r2SCAN+rVV10 gives a Cl atom (bonded to Ta; Cl-Ta 2.26 Å; one of 2 alike) of intact adsorbed TaCl5 on pristine am-InGaZnO4 surface (coverage 0.86 per nm²) (remark: one small patch, and a learned potential made the glass; partly dissociated, with a bond stretched by over 18%; a bond of the surface opens) a height above the adsorbate-free surface's top heavy atom of 2.5 Å. r2SCAN+rVV10 on rescaled rev-vdW-DF2 geometries predicts that Al in place of one Ir atom 0.6 Å below the Si-terminated IrSi(011) surface (axes b < a < c, Al relaxes off the site) (remark: the same calculation in rev-vdW-DF2 missed its lab check on pure metals; reference state: a whole plane shifted sideways, so it may depend on the slab's size) has a segregation energy (from the like site 3.5 Å deep, negative if this site is favored) of 0.22 eV. r2SCAN meta-GGA gives germanium-doped ZrO2, antipolar orthorhombic phase (Pbca), dopant concentration 6.25% of cation sites (clamped to the polar phase's (111) plane at -2% biaxial strain, in its own lowest orientation, one quasi-random Zr30Ge2O64 cell) (remark: not checked against measurements) a shortest edge of the pseudocubic cell of 5.007 Å, a middle edge of the pseudocubic cell of 5.051 Å and a longest edge of the pseudocubic cell of 5.232 Å. DFT-LDA gives a 4-layer stack of InSe in AbbA BccB AbbA BccB stacking (sites lettered from the bottom, anions in capitals, in an applied vertical field D/ε0, positive upward, atoms held fixed, steps are vacuum above minus below, without the applied field's own drop) (remark: not checked against measurements) an electrostatic potential step at 2 V/nm of 5856.5 mV.